{"formula": "CaYAgCu intermetallic", "sg": "F-43m, No. 216", "xc": "mBEEF", "N(E) within ~0.4 eV of EF [states/eV per atom]": 0.683}
{"formula": "lithium strontium ruthenium oxide LiSr3Ru2O9", "sg": "P-3, No. 147", "case": "calcium at the strontium position (site 1 of 2), 1 out of 9", "xc": "r2SCAN", "N(E) within ~0.4 eV of EF [states/eV per atom]": 0.580}